{"compound": "aqueous [Ga(C2H7NO)(OH)(H2O)3]²⁺", "system": "octahedral, singlet, ligand bound by 1 alcohol OH and 1 amine N, protonated at coordinated alcohol O; ligand, in any protonation state: ethanolamine", "method": "ωB97M-V/SMD//B3LYP-D4 with no outer waters", "Ga charge in Knizia's intrinsic atomic orbital scheme [e]": 1.32, "intrinsic atomic orbital charge on the ethanolamine ligand [e]": 0.55, "average IAO charge per water ligand [e]": 0.23, "hydroxo ligand charge q(OH) from IAO population analysis [e]": -0.55, "net atomic charge of the most positive H from IAO population analysis [e]": 0.448}
{"compound": "GaCl5²⁻ ion in water solution", "system": "trigonal-bipyramidal coordination, total spin 0", "method": "ωB97M-V/SMD//B3LYP-D4 with no outer waters", "Ga charge in Knizia's intrinsic atomic orbital scheme [e]": 0.67, "mean q_IAO per Cl ligand [e]": -0.53}